Simulation summary

r2SCAN shifted to the HSE06 gap gives BaSr2RhO5 (space group Immm) a real refractive index (589 nm) of 1.82. r2SCAN+U gives NbFeF₆ (space group P1̄, #2) a Fe RMS displacement per axis at 298 K of 0.108 angstrom, a Nb RMS displacement per axis at 298 K of 0.099 angstrom and a F RMS displacement per axis at 298 K of 0.144 angstrom.